DFT results

HfNbIn (110) surface [I4mm], 17.5 Å thick film | DFT-HSE06 | theoretical Eg: 0.00 eV
In2Ga4As3Sb3 (10-10) surface [P31m], 6.4 Å thick film | HISS+SOC | theoretical Eg: 1.21 eV
CuBiSF2 (110) surface [Cmcm], 3.7 Å thick film | DFT-HSE06 | theoretical Eg: 3.61 eV
Ba2SrTi2O7 [Cmmm] | DFT-HSE06 | theoretical Eg: 3.40 eV
LuSF (11-20) surface [R-3m], 3.9 Å thick film | DFT-PBEsol | theoretical Eg: 3.07 eV
In4Ag7AuBi2Sb2 [Cm] | optB88-vdW | theoretical Eg: 0.00 eV
Ti5Mn4Fe (101) surface [P4/mmm], 8.6 Å thick film | DFT-r2SCAN (remark: doubtful) | theoretical Eg: 0.00 eV
Nb5Cu [P4/mmm] | DFT-PBEsol | theoretical Eg: 0.00 eV
AgCu3, (110) film, slab thickness ca. 8 Å, Miller indices {100} in the underlying cubic lattice, In substitution at the outermost Ag positions | DFT-r2SCAN | theoretical Eg: 0.00 eV
MoRuAl (110) surface [I4mm], 10.4 Å thick film | DFT-HSE06 | theoretical Eg: 0.00 eV
CuSnZnMnSe4 [C2] | PBEsol+DMFT | theoretical Eg: 0.00 eV
CrCo2 [Cmcm] | PBEsol+DMFT | theoretical Eg: 0.00 eV
TlO3Cl [R3m] | HSE12 | theoretical Eg: 6.01 eV
CaCuSb [P63/mmc], (11-20) surface, 4.4 Å film | DFT-HSE06 | theoretical Eg: 1.64 eV
Cd5SSe3Te (11-20) surface [R3m], 8.6 Å thick film | HSE12s | theoretical Eg: 2.19 eV
tantalum monoxide (110) surface [Pm-3m], 12.8 Å thick film | DFT-HSE06 | theoretical Eg: 0.00 eV
Al6PAs5 [Cm] | DFT-HSE06 | theoretical Eg: 2.12 eV
Ga4AlPSb4 (11-20) surface [R3m], 4.2 Å thick film | DFT-HSE06 | theoretical Eg: 1.84 eV
niobium oxide dibromide [P-1], sheet, 1-layer slab | r²SCAN+D3(BJ) | theoretical Eg: 1.11 eV
Ru2NiCu5 [P3m1], (11-20) surface, 5.1 Å film | DFT-HSE06 | theoretical Eg: 0.00 eV
Sr2Cu2Zn (100) surface [Immm], 8.5 Å thick film | rMS-RPBEl | theoretical Eg: 0.00 eV
LuIrSn (10-10) surface [P-62m], 6.4 Å thick film | BEEF-vdW | theoretical Eg: 0.00 eV
RhCu5Al6 (010) surface [Cmmm], 12.6 Å thick film | DFT-r2SCAN | theoretical Eg: 0.00 eV
Cu2InAlS4 [I-42m], (100) surface, 13.5 Å film | DFT-HSE06 | theoretical Eg: 1.62 eV
germanium monosulfide [Cmcm] | r²SCAN+D3(BJ)-ATM (remark: doubtful: the gap is so narrow that the bands may be crossed or inverted) | theoretical Eg: 0.06 eV [experiment: GeS (phase not stated): band gap 1.65 eV (direct)]
Mo2SeTe3 [P2/m], sheet, 4L | HSE12 | theoretical Eg: 1.33 eV
TiNi4 (110) surface [I4/m], 7.9 Å thick film | DFT-r2SCAN | theoretical Eg: 0.00 eV
Mg4IrPtAl2 [P-6m2], (11-20) surface, 10.8 Å film | DFT-HSE06 | theoretical Eg: 0.00 eV
In3Al2As5 [C2/m] | DFT (LDA) | theoretical Eg: 0.00 eV
Ni8Ga2Sb (001) surface [C2/m], 5.5 Å thick film | HSEsol | theoretical Eg: 0.00 eV
YIn6, (100) film, about 10 Å thick, with gallium in place of the outermost indium | DFT-HSE06 | theoretical Eg: 0.00 eV
RhPdGa (100) surface [I4mm], 11.6 Å thick film | DFT-HSE06 | theoretical Eg: 0.00 eV